First-principles data

| crystal | case | theory | remark | result |
|---|---|---|---|---|
| Si(111), with one H on each top Si atom | etch step (*Si)3SiCl + HCl(g) → (*Si)2SiCl2 + *SiH (HCl breaking the Si-Si back bond), 1.15 nm² cell | HSE06-D3(BJ)//r2SCAN+rVV10 | r2SCAN+rVV10 missed its lab check on barriers; a higher saddle may lie on the way; a lower path may exist; other bonds change too | activation energy from the adsorbed state 2.14 eV; apparent activation barrier relative to the separated reactants 1.92 eV; barrier for the reverse step, starting from an intermediate 1.85 eV |
| surface-methylated a-SiO<sub>2</sub> mimicking SiOCH (per nm²: 2.8 Si-CH<sub>3</sub>, 1.4 OH) with O-MoO<sub>2</sub>Br* grafted by reaction of MoO<sub>2</sub>Br<sub>2</sub> at O-H* (byproduct HBr) | reaction MoO2Br* + H2 → MoHOBr(OH)*, slab cell with a surface area of 1.45 nm² | r2SCAN+rVV10 | not checked against measurements; one patch of a glass that a learned potential made; the slab may have a lower form | activation barrier from the adsorbed state 1.60 eV; ΔE<sub>TS</sub> (vs. separated reactants) 1.56 eV; energy change of reaction from isolated reactants to adsorbed products 0.51 eV |